Computed values

Within r2SCAN meta-GGA, MgMn3Rh4 [Pmmm] is found to have a largest local spin moment inside an integration sphere of 3.80 Bohr magnetons.